slab model of the tetragonal ZrO$_2$ (101) surface (P42/nmc, free-standing, 3 cation layers), indexed using lattice constants 3.6 × 3.6 × 5.2 Å, uncoated, variable-cell relaxation in plane, as-cut area basis; r²SCAN on r²SCAN+rVV10 geometries (remark: not checked against measurements); energy of the crystal that it was cut from relative to the bulk monoclinic (P21/c) phase: 79.8 meV per cation
Pca2_1 Hf$_{0.5}$Zr$_{0.5}$O$_2$ (101) slab in vacuum (4 cation layers), c-axis polarization, plane-by-plane Hf/Zr alternation, 1×2 surface supercell, 1 extra O²⁻ on the positive surface and as many missing from the negative surface per 74 Å²; r²SCAN on r²SCAN+rVV10 geometries (remark: not checked against measurements); energy of the crystal that it was cut from relative to the bulk monoclinic (P21/c) phase: 54.6 meV per cation
a free-standing (101) film of 5 cation layers cut from polar orthorhombic (Pmn21) HfO2, indexed on a 3.4 × 5.1 × 3.8 Å cell, bare, faces named by its polarization as cut; r²SCAN+rVV10 (remark: not checked against measurements); energy of the crystal that it was cut from relative to the bulk monoclinic (P21/c) phase: 109.9 meV per cation